We ran HSE12s on RbNa2SbO4(1 0 0) (space group I-42m) (5.9 Å slab) and found that its conduction band minimum below the vacuum level is 2.50 eV.
When Ag2AuNTe4 (space group P-42_1m) is calculated with r2SCAN, the electronic DOS in a window of about ±0.4 eV centered on the Fermi energy is 0.484 states/eV per atom.
We ran PBEsol on SrCa2Cr3Ni3P6 (space group F222) and found that its volume per atom is 15.7 Å³ per atom.
We ran PBEsol on Ni2ZnAl2 (space group P-3m1) (remark: without LO-TO splitting) and found that its ω_max(Γ) is 372 cm-1.
We ran PBEsol on the point defect Zr_La in La2Rh3AuSb4 (space group C222) (1/6 substitution) and found that its electronic DOS in a window of about ±0.4 eV centered on the Fermi energy is 0.449 states/eV per atom.
When Pb3O4 (space group P2_1/c) is calculated with r2SCAN+rVV10 (remark: doubtful), the directionally averaged hole effective mass (harmonic mean) is 1.940 m₀.
We ran HSE12s on Sc2Co2Si(0 1 0) (space group C2/c) (10.0 Å slab) and found that its computed band-gap energy is 0.00 eV.
We ran PBEsol on BaRuP(1 0 1) (space group P4/nmm) (7.4 Å slab) and found that its γ_surf is 0.98 J m-2.